With DFT (PBEsol), we obtain for the (10-10) facet of ZrTa2C3 (P-3m1, No. 164) (11.0 Å film) a surface energy γ of 3.97 J/m2.
Calculations on β-brass (CuZn) (Pm-3m) with DFT (PBE) (remark: doubtful) yield a density of electronic states g(E) within roughly 0.4 eV on either side of the Fermi level of 0.243 states/eV per atom.
With r²SCAN+D3(BJ), we obtain for V_W^0 (site 2 of 3) in W3MoSSe7 (P3m1, No. 156) (36-atom cell, from the pure elements) a defect formation energy of 5.12 eV.
With DFT (PBE), we obtain for an isolated sheet of germanium selenide a theoretical electronic band gap of 1.14 eV.
Calculations on the (001) facet of alpha-zirconium monosilicide (Pnma, No. 62) (7.9 Å film) with DFT (r2SCAN) yield a surface energy γ of 2.39 J/m2.
With PBEsol+D3, we obtain for the (010) facet of LiInF4 (Pbcn, No. 60) (17.6 Å film) a theoretical electronic band gap of 3.04 eV.
With DFT (PBEsol), we obtain for In_Cd in CdHg2ZnTe4 (I-4, No. 82) (1 in 4) an energy of substitution of 0.70 eV.
With DFT (r2SCAN), we obtain for Hf4PdCd (C2/m, No. 12) a density of electronic states g(E) within roughly 0.2 eV on either side of the Fermi level of 0.449 states/eV per atom.